Calculated properties

transition state of the gas-phase silylation Ir(Me-amd)(CO)2 + Si2H6 → Ir(SiH3)(CO)2 + SiH3N(C(CH3)(NCH3))(CH3), singlet path, step 2 of 2; Me-amd: N,N'-dimethylacetamidinate by ωB97X-D3(BJ) → Si-N distance (bond that the reaction forms) 2.70 Å, Si-N Mayer bond order (bond that the reaction forms) 0.16
O on the N site of a two-Si-coordinated N dangling bond near the Si₂N₂O/Si(001) interface, distance from interface 1 into the amorphous Si₂N₂O: 0.4 Å by TASK (remark: one site in one model; a metastable level in HSE06; the same calculation in HSE06 missed its lab check) → transition level above valence band of Si (+2/+1) 0.31 eV
single Sn-for-Ti substitution in the uppermost atomic plane of Ti(0001) by rev-vdW-DF2 (remark: magnetic, but relaxed without spin) → height of Sn above the clean surface's top atoms 0.54 Å, displacement of Sn from the lattice site 0.54 Å, distance from Sn to the nearest Ti 2.96 Å, Bader charge of Sn -1.21 e, largest displacement of a host atom 0.11 Å
Ir_2 on unpassivated Ge(100) p(2×2) (buckled-dimer reconstruction), lowest energy found, reactions with the surface allowed by HSE06+D3(BJ)//r2SCAN+rVV10 (remark: the same calculation in r2SCAN+rVV10 missed its lab check; may include a change of the surface itself; an atom lies within the surface; it reacts with the surface, and a lower structure may well be missing) → binding energy per atom against isolated adatoms (positive if bound) 0.17 eV
gaseous Nb(O)H3, name: trihydridooxoniobium by binary-encounter-Bethe (BEB) theory on G0W0 levels//ωB97X-D3(BJ) (remark: not checked against measurements) → total electron-impact ionization cross section at 12 eV 0.0587 Å², total electron-impact ionization cross section at 15 eV 1.17 Å², total electron-impact ionization cross section at 20 eV 3.12 Å², total electron-impact ionization cross section at 30 eV 5.46 Å², total electron-impact ionization cross section at 50 eV 7.20 Å², total electron-impact ionization cross section at 70 eV 7.60 Å²
a shorted capacitor of polar (Pca21) ZrO2 (111) between Ru(0001) electrodes, 10 cation planes thick, hcp Ru strained to fit the film, abrupt single-domain model, polarization counted from cubic fluorite by HSE06 band edges on the r2SCAN+rVV10 line-up (remark: this method missed its lab check) → electron barrier (interface that the polarization points away from) 2.04 eV, electron barrier (interface that the polarization points toward) 2.29 eV, hole barrier (interface that the polarization points away from) 3.48 eV, hole barrier (interface that the polarization points toward) 3.23 eV
surface decomposition of N,N′-dimethylacetamidinate (Me-amd*) to CH₃NC(CH₃)NCH₂* + H* on Al/Ru-terminated RuAl(110), Me-amd: N,N'-dimethylacetamidinate by harmonic transition-state theory on r2SCAN+rVV10//rev-vdW-DF2 (remark: the same calculation in rev-vdW-DF2 missed its lab check on barriers; the slab's lower magnetic state isn't used) → log10 of the forward rate constant in s⁻¹ (200 °C) 9.7, log10 of the forward rate constant in s⁻¹ (300 °C) 10.2, log10 of the forward rate constant in s⁻¹ (400 °C) 10.5, log10 of the backward rate constant in s⁻¹ (300 °C, per site at unit coverages) 2.8
hydroxylated h-La₂O₃(0001) with 10.0 OH/nm², reaction O-H* + O-Ti(NMe2)3* → (O)2Ti(NMe2)2* + HNMe2 (later ligand exchange; following O-H* + Ti(NMe2)4 → O-Ti(NMe2)3* + HNMe2; the grafted Ti is bonded to one O and one OH of the surface), surface cell area 1.20 nm² by rev-vdW-DF2//r2SCAN+rVV10 (remark: r2SCAN+rVV10 missed its lab check on barriers) → activation barrier 0.13 eV, reverse barrier (from the adsorbed products) 0.14 eV
amorphous In-Ga-Zn oxide (In:Ga:Zn = 1:2:1), O atom (of a hydroxyl; neighbours Ga at 1.93 Å (which has 4 O), Zn at 1.98 Å (4 O), In at 2.43 Å (6 O); H at 0.985 Å; 0.99 Å from the defect) at an O vacancy holding two H (charge +2; as one H on metal and a hydroxyl; the missing O was bonded to 2 Ga and 1 Zn; nearest metals Ga at 1.6 Å, Zn at 2.7 Å, Ga at 2.8 Å, Ga at 2.8 Å and Ga at 3.1 Å) by HSE06 ΔSCF on r2SCAN geometries (remark: a learned potential made the glass; without the cell's charged background, about 0.2 eV higher per unit of positive charge) → core-level O 1s binding-energy shift (relative to its element's mean in the defect-free film) 1.88 eV
amorphous AlF₃, ligand transfer F* + AlH(CH3)2 → H* + AlF(CH3)2, which hands H to a top Al atom (originally bonded to 5 F), surface unit cell of 1.39 nm² by r2SCAN+rVV10 (remark: one site of one small amorphous model) → Bader charge of the reacting F atom at the transition state -0.93 e, Bader charge of the reacting H atom at the transition state -0.75 e
added W atom in a-Si₃N₄, mean of per-cell minimum-energy sites by PBEsol on r2SCAN geometries (remark: not checked against measurements; a learned potential made the glass; the guest binds to a flaw of the glass in some cells) → transition level above valence band (+3/+2) 0.32 eV, transition level above valence band (+2/+1) 1.14 eV, transition level above valence band (+1/0) 1.25 eV
near-interface V_Mo in a-HfO₂/1L MoS₂, 3.1 Å into the monolayer MoS2 from interface 2, at a site bonded to 6 S, Fermi level at the VBM of monolayer MoS2, against bcc Mo by HSE06+D3(BJ) (remark: one site in one model; the carrier is trapped on other atoms nearby; a hybrid's energy for a metal is a doubtful reference; not checked against measurements) → formation energy (charge 0) 7.99 eV, formation energy (charge -1) 8.89 eV
non-crystalline Ga-Zn oxide of metal composition Ga:Zn = 2:1, hydroxyl's O at interstitial H (charge +1) by r2SCAN with a full core hole (remark: such values missed their lab check; a learned potential made the glass; some sites include a lasting rearrangement of the glass) → centroid of the O K-edge absorption (over 528 to 548 eV, with 1 eV broadening, calibrated to ZnO's measured peak, mean over the 10 sites where it's bonded to 1 Ga and 1 Zn) 539.72 eV, centroid of the O K-edge absorption (over 528 to 548 eV, with 1 eV broadening, calibrated to ZnO's measured peak, mean over the 8 sites where it's bonded to 1 Ga and 2 Zn) 539.44 eV, shift of the onset of the O K-edge absorption (relative to the same atom without the defect, mean over 32 sites) 1.67 eV, shift of the onset of the O K-edge absorption (relative to the same atom without the defect, lowest of 32 sites) 0.80 eV, shift of the onset of the O K-edge absorption (relative to the same atom without the defect, highest of 32 sites) 2.47 eV, scatter (1σ) of the shift of the onset of the O K-edge absorption (over 32 sites) 0.44 eV
F-saturated 4H-SiC(0001), where each top Si atom holds one F, etch step (*C)3SiF + F(g) → (*C)2SiF2 + *C• (F• breaking the Si-C back bond, from the Si side), surface unit cell of 0.98 nm² by HSE06-D3(BJ)//r2SCAN+rVV10 with a ωB97M-V cluster correction (remark: r2SCAN+rVV10 missed its lab check on barriers; on the hexagonally stacked one of this polytype's two terraces; semilocal DFT tends to lower or remove radicals' barriers) → activation barrier (from the adsorbed state) 0.78 eV, transition-state energy (relative to the separated reactants) 0.75 eV, reverse barrier 1.96 eV
non-crystalline In-Zn oxide of metal composition In:Zn = 2:1, O atom (bonded to 4 In; 2.75 Å from the defect) at interstitial H (charge -1; as H on metal; nearest metals In at 1.9 Å, In at 2.0 Å, In at 2.2 Å, In at 3.0 Å and Zn at 3.3 Å) by r2SCAN (remark: such values missed their lab check; a learned potential made the glass; usually not the lowest form at this charge; includes a lasting rearrangement of the glass) → quadrupole coupling C_Q of ¹⁷O 1.84 MHz, field-gradient asymmetry η 0.38
interstitial C atom in the vicinity of the a-HfO₂/a-InGaZn₄O₇ interface, 0.4 Å from interface 2 on the a-HfO₂ side, q = +4: 3 O neighbours, q = +2: 2 O + 1 Zn neighbours by HSE06 (remark: one site in one model; a metastable level; not converged with the cell's size; this method missed its lab check; includes rebonding) → vertical level above valence band of amorphous InGaZn4O7 (charge +2 to +3) 0.20 eV, relaxation energy after the vertical transition (charge +2 to +3) 1.90 eV, mass-weighted displacement ΔQ between the charge states (+3/+2) 11.5 amu^½ Å
AuAl₂ [#225], S trapped at a vacancy of Au, S uptake from H₂S with H₂ evolution, at a site bordered by 8 Al, counting the cost of creating the vacancy by moving one Au to its elemental phase by RPBE on rescaled r2SCAN geometries (remark: not checked against measurements) → solution energy (without zero-point energy) 2.02 eV, solution energy (with zero-point energy from r2SCAN) 1.90 eV
single Ti adatom at an A step (with a square microfacet) of Hf(0001) by transition-state theory on PBEsol (remark: the same calculation in r2SCAN+rVV10 missed its lab check on barriers; the prefactor is assumed, and may be tenfold off) → rate per path of descending the step by exchange (25 °C) 24 s⁻¹, rate per path of descending the step by exchange (100 °C) 3600 s⁻¹, rate per path of descending the step by exchange (250 °C) 1.1e+06 s⁻¹, rate per path of descending the step by exchange (400 °C) 2.7e+07 s⁻¹
Li-substituted polar orthorhombic Hf₀.₅Zr₀.₅O₂ with Li on 6.25% of cation sites and 4.69% of the O sites vacant to compensate it, zero external stress, one Hf₁₅Zr₁₅Li₂O₆₁ SQS supercell, one domain, index 1 for the long axis and 3 for the polar axis, pointing along P relative to fluorite by r2SCAN (remark: not checked against measurements; the polar phase is strongly distorted; functionals disagree widely) → piezoelectric constant d33 0.4 pm/V, piezoelectric constant d33,f of a clamped film (along c) 0.01 pm/V
gaseous SiEt(OMe)3, name: ethyltrimethoxysilane by binary-encounter-Bethe (BEB) theory on Hartree-Fock orbitals with an ωB97M-V threshold (remark: this method missed its lab check) → peak total electron-impact ionization cross section 20.3 Å²
tetragonal (P42/nmc) Hf₀.₅Zr₀.₅O₂ co-doped with 3.12 at.% Sc and 3.12 at.% P (cation basis), σ = 0, single SQS configuration, Hf₁₅Zr₁₅ScPO₆₄ by r2SCAN+rVV10 → mean bond length of Sc 2.173 Å, mean bond length of Zr 2.146 Å
Al,V co-doped antipolar orthorhombic Pbca Hf₀.₅Zr₀.₅O₂ with 9.38% Al and 9.38% V on the cation sites, σ = 0, single SQS configuration, Hf₁₃Zr₁₃Al₃V₃O₆₄ by r2SCAN+rVV10 → volume per cation site 32.48 Å³
SiH₂(OH)-SiH₃ cluster (model of silicon) at the intermediate of aqueous oxidation of its Si-Si bond by H₂SO₅, 3 further explicit waters, etchant at 1 mol/L, its parts already together, multistep oxidation; at this point: adduct by ωB97M-V/SMD//B3LYP-D4 → Si-Si Wiberg bond order (bond to the leaving group) 0.96, intrinsic atomic orbital charge on the central Si 0.81 e, intrinsic atomic orbital charge on the leaving Si 0.36 e
non-crystalline In-Zn oxide of metal composition In:Zn = 1:3, O atom (bonded to 2 In and 2 Zn; 2.74 Å from the defect) at an O vacancy with one H 4.1 Å away (charge -1; as H on metal; the missing O was bonded to 1 In and 3 Zn; the metals nearest to the vacant site are In at 1.4 Å, Zn at 1.8 Å, Zn at 2.1 Å, Zn at 2.7 Å and Zn at 3.3 Å) by HSE06 on r2SCAN geometries (remark: such values missed their lab check; a learned potential made the glass; it may ionize in a larger cell; metals trap two of the electrons, and in HSE06 such forms are almost never as stable as charge +1; the sign means little, as η is near 1) → quadrupole coupling C_Q of ¹⁷O 2.07 MHz